Simulation summary

compound & system & method & remark & result \\
\hline
underdense amorphous InGaZnO4 of density 4.75 g/cm³ & O atom (of a hydroxyl; neighbours Ga at 1.87 Å (which has 4 O), In at 2.19 Å (6 O), In at 2.60 Å (5 O); H at 0.993 Å; 0.99 Å from the defect) at interstitial H (charge +1; as a hydroxyl; nearest metals Ga at 2.3 Å, Ga at 2.6 Å, In at 2.7 Å, Ga at 2.9 Å and Ga at 3.1 Å) & r2SCAN & such values missed their lab check; a learned potential made the glass; includes a lasting rearrangement of the glass & ¹⁷O C_Q -4.91 MHz; ηQ 0.79 \\
amorphous In-Ga-Zn oxide (In:Ga:Zn = 1:4:1) & O atom (bonded to 2 Ga and 1 Zn; 2.36 Å from the defect) at an O vacancy holding one H (charge -1; as H on metal; the missing O was bonded to 3 Ga; nearest metals Ga at 1.5 Å, Ga at 1.6 Å, Ga at 2.1 Å, Ga at 2.7 Å and Ga at 3.4 Å) & r2SCAN & such values missed their lab check; a learned potential made the glass; metals trap two of the electrons, and in HSE06 such forms are almost never as stable as charge +1 & ¹⁷O C_Q 4.95 MHz; ηQ 0.46 \\
amorphous In-Ga-Zn oxide (In:Ga:Zn = 4:1:1) & O atom (bonded to 2 In and 1 Ga; 2.07 Å from the defect) at an O vacancy (charge +2; the missing O was bonded to 3 In and 1 Ga; nearest metals Ga at 2.1 Å, In at 2.5 Å, In at 2.5 Å, In at 2.6 Å and Zn at 2.8 Å) & HSE06 on r2SCAN geometries & such values missed their lab check; a learned potential made the glass & ¹⁷O C_Q 4.18 MHz \\
amorphous phase of In-Ga-Zn-O with 3:1:1 cation stoichiometry & O atom (bonded to 2 In, 1 Ga and 1 Zn; 3.55 Å from the defect) at an O vacancy holding one H (charge +1; as H on metal; the missing O was bonded to 3 In; nearest metals In at 2.1 Å, In at 2.1 Å, In at 2.1 Å, Ga at 3.5 Å and In at 3.8 Å) & r2SCAN & such values missed their lab check; a learned potential made the glass & ¹⁷O C_Q 2.67 MHz; ηQ 0.41 \\
amorphous In-Ga-Zn oxide (In:Ga:Zn = 3:2:1) & O atom (bonded to 2 In and 1 Ga; 3.56 Å from the defect) at interstitial H (charge +1; as a hydroxyl; nearest metals In at 2.6 Å, Ga at 2.6 Å, In at 2.8 Å, In at 3.1 Å and In at 3.1 Å) & LAK on r2SCAN geometries & such values missed their lab check; a learned potential made the glass; includes a lasting rearrangement of the glass & ¹⁷O C_Q 4.90 MHz \\
a-InGaO (In:Ga = 1:1) & O atom (bonded to 3 In at 2.08 to 2.18 Å), defect-free, quenched sample 1 & r2SCAN & such values missed their lab check; a learned potential made the glass & ¹⁷O C_Q 4.43 MHz; ηQ 0.33 \\
amorphous phase of In-Ga-Zn-O with 1:2:1 cation stoichiometry & O atom (bonded to 3 Ga at 1.88 to 1.98 Å), defect-free, quenched sample 1 & r2SCAN & such values missed their lab check; a learned potential made the glass & ¹⁷O C_Q 5.00 MHz; ηQ 0.79 \\
amorphous phase of In-Ga-Zn-O with 2:1:2 cation stoichiometry & O atom (bonded to 2 Ga and 1 Zn at 1.82 to 1.92 Å), defect-free, quenched sample 1 & LAK on r2SCAN geometries & such values missed their lab check; a learned potential made the glass & ¹⁷O C_Q 5.09 MHz \\
non-crystalline In2O3 & O atom (bonded to 4 In; 2.68 Å from the defect) at an O vacancy holding two H (charge 0; as two H on metals; the missing O was bonded to 4 In; nearest metals In at 2.0 Å, In at 2.2 Å, In at 2.3 Å, In at 2.6 Å and In at 3.7 Å) & HSE06 on r2SCAN geometries & such values missed their lab check; a learned potential made the glass & ¹⁷O C_Q 3.45 MHz \\
amorphous Ga2O3 & O atom (bonded to 3 Ga; 3.70 Å from the defect) at interstitial H (charge +1; as a hydroxyl; nearest metals Ga at 2.4 Å, Ga at 2.5 Å, Ga at 2.5 Å, Ga at 2.7 Å and Ga at 2.8 Å) & r2SCAN & such values missed their lab check; a learned potential made the glass & ¹⁷O C_Q 2.64 MHz; ηQ 0.58 \\
amorphous phase of In-Ga-Zn-O with 2:1:1 cation stoichiometry & O atom (bonded to 2 In and 1 Ga; to 2 In, 1 Ga and 1 Zn without the defect; 3.15 Å from the defect) at interstitial H (charge -1; as a hydroxyl; nearest metals In at 2.6 Å, In at 2.7 Å, Zn at 2.8 Å, Ga at 2.8 Å and Zn at 3.2 Å) & HSE06 on r2SCAN geometries & such values missed their lab check; a learned potential made the glass; it may ionize in a larger cell; metals trap two of the electrons, and in HSE06 such forms are almost never as stable as charge +1; the sign means little, as η is near 1 & ¹⁷O C_Q -4.40 MHz \\
amorphous phase of In-Ga-Zn-O with 1:1:4 cation stoichiometry & O atom (bonded to 1 In, 1 Ga and 2 Zn; 3.97 Å from the defect) at interstitial H (charge +1; as a hydroxyl; nearest metals Ga at 2.4 Å, Zn at 2.6 Å, In at 2.6 Å, Ga at 3.1 Å and Ga at 3.5 Å) & HSE06 on r2SCAN geometries & such values missed their lab check; a learned potential made the glass; the sign means little, as η is near 1 & ¹⁷O C_Q 2.94 MHz \\
amorphous phase of In-Ga-Zn-O with 5:1:3 cation stoichiometry & O atom (bonded to 1 In, 1 Ga and 2 Zn; 3.48 Å from the defect) at interstitial H (charge +1; as a hydroxyl; nearest metals In at 2.5 Å, In at 2.7 Å, Zn at 2.8 Å, In at 2.9 Å and In at 3.0 Å) & LAK on r2SCAN geometries & such values missed their lab check; a learned potential made the glass; the sign means little, as η is near 1 & ¹⁷O C_Q -2.05 MHz \\
a-InZnO (In:Zn = 1:3) & O atom (bonded to 2 In and 1 Zn; to 2 In and 2 Zn without the defect; 2.30 Å from the defect) at an O vacancy holding two H (charge +2; as one H on metal and a hydroxyl; the missing O was bonded to 3 In and 1 Zn; nearest metals Zn at 2.1 Å, In at 2.1 Å, In at 2.2 Å, In at 2.7 Å and Zn at 2.8 Å) & HSE06 on r2SCAN geometries & such values missed their lab check; a learned potential made the glass; the sign means little, as η is near 1 & ¹⁷O C_Q 2.90 MHz \\
amorphous phase of In-Ga-Zn-O with 4:2:3 cation stoichiometry & O atom (bonded to 2 In and 2 Ga; 3.41 Å from the defect) at an O vacancy holding two H (charge 0; as two H on metals; the missing O was bonded to 4 In; nearest metals In at 2.1 Å, In at 2.2 Å, In at 2.6 Å, In at 2.6 Å and In at 3.3 Å) & LAK on r2SCAN geometries & such values missed their lab check; a learned potential made the glass & ¹⁷O C_Q -1.69 MHz \\